DFT results

F₆Li₃Ti (space group C2/c, No. 15) was studied in hybrid DFT (HSE06), where its sizes of the largest moments within atomic spheres (Ti) equals 0.71 μB.